DFT results

With vdW-DF-cx, we obtain for Al2B3As3Sb2 (space group Imm2) (+3% uniaxial strain along [010]) a density of states N(E) averaged over approximately E_F ± 0.2 eV of 0.112 states/eV per atom. With SOGGA11, we obtain for Ga₂Mo₃ (space group No. 127) a density of states N(E) averaged over approximately E_F ± 0.2 eV of 0.765 states/eV per atom.